According to DFT-r2SCAN, vacancy-mediated migration of Ir in molybdenum silicide (MoSi2) (space group I4/mmm, tetragonal) (on Mo's site, paired with a vacancy of Mo) has a QTAIM charge of Ir in the ground-state configuration of -1.39 e, a m_Ir, lowest-energy state of 0 μB, a relaxation volume in the lowest-energy state of -4.1 Å3, a shortest Ir-Si distance in the lowest-energy state of 2.61 Å and a shortest Ir-Mo distance in the lowest-energy state of 3.16 Å.
According to HSE06 ΔSCF on r2SCAN geometries, a Ga atom (neighbours O at 1.84, 1.89, 1.93 and 2.20 Å; H at 1.63 Å; nearest metal Zn at 2.89 Å; 1.63 Å from the defect) at an O vacancy holding two H (charge 0; as two H on metals; the missing O was bonded to 2 In, 1 Ga and 1 Zn; nearest metals Zn at 2.1 Å, Ga at 2.1 Å, In at 2.2 Å, In at 2.3 Å and In at 3.4 Å) in amorphous In-Ga-Zn oxide (In:Ga:Zn = 5:1:3) (remark: not checked against measurements; a learned potential made the glass) has an EB(Ga 2p) − ⟨EB(Ga 2p, defect-free film)⟩ of -0.32 eV.
At the optB88-vdW//rev-vdW-DF2 level, Al(C2H5)2F* → Al(C2H5)F* + C2H5* on Al-terminated Ni2Al3(10-11) (remark: the same calculation in rev-vdW-DF2 missed its lab check) shows a reaction barrier measured from the adsorbed reactant of 0.36 eV and a TS energy vs. gas-phase reactant of -1.66 eV.
At the DFT-PBEsol level, the band of the O-H stretch of OH bonded to Hf and Si (one mode per cell) at the reacting site before the step Hf-O-H* + InMe3 → Hf-O-InMe2* + CH4 (earlier: HfCl4 binds at O-H and loses Cl as HCl, then H2O replaces the grafted group's Cl with OH, releasing HCl (three times)) on α-cristobalite SiO2(101) surface with 4.9 single silanol groups per nm² (1.6 nm² cell) (remark: such values missed their lab check in r2SCAN+rVV10) shows a ν̃_harm of 3541 cm^-1.
According to r2SCAN with half a core hole, an O atom (neighbours Zn at 2.08 Å (which has 4 O), In at 2.09 Å (5 O), In at 2.17 Å (5 O), In at 2.37 Å (6 O)) in amorphous In-Zn oxide (In:Zn = 5:1) (defect-free, quenched sample 1, 1 eV broadening, energy scale calibrated to ZnO's measured peak) (remark: such values missed their lab check; a learned potential made the glass) has a rising-edge energy at 0.25 Mb in the O K-edge absorption spectrum of 531.27 eV, an intensity-weighted mean energy of the O K-edge absorption (528–548 eV) of 538.11 eV, an E_peak (O K-edge XAS, peak 1 of 4) of 533.2 eV, a position of the 2nd of 4 oxygen K-edge absorption peaks of 537.1 eV, an O K-edge photoabsorption peak location (no. 3 of 4) of 539.2 eV and a photon energy of the 4th of 4 absorption maxima at the oxygen K edge of 545.4 eV.
At the PBEsol ΔSCF on r2SCAN+rVV10 geometries level, a C atom (bonded to 2 H and 2 C; C-C 1.52 to 1.53 Å) of intact adsorbed BuPO3H2 on amorphous Al2O3 surface with OH at an areal density of 7.2 nm⁻² (coverage 0.45 per nm²) (remark: its lab check passed, but had no case like this; one small patch, and a learned potential made the glass; the surface is metastable, as it has a lower form) shows a C 1s BE (vs. E_vac of the adsorbate-free surface, one-point calibration to experiment) of 290.02 eV.
According to rev-vdW-DF2, an ordered monolayer of the thiol C6H6S (R-SH → RS* + H*, R = phenyl, H* on a surface anion) on bare tetragonal SrTiO3(001), TiO2-ended (4.95 molecules per nm², 3 per cell) (remark: this kind of calculation missed its lab check; not every molecule is bonded to the surface; protons moved, so the layer isn't quite the equation's product) has a film thickness from the topmost atom of the uncoated substrate to the topmost atom of the monolayer, ignoring hydrogen of 5.7 Å.
At the rev-vdW-DF2 level, the reaction SiCl2N(CH3)2* → N(CH3)2* + SiCl2* on Co/Si-terminated CoSi2(110) shows a nitrogen-silicon distance in the activated complex (bond being broken) of 2.89 Å, a rigid-slab imaginary frequency at the first-order saddle point, given as a positive number of 62 cm^-1, a transition-state net Bader charge of the adsorbate of -0.55 e and a ZPE correction to the forward barrier of -0.05 eV.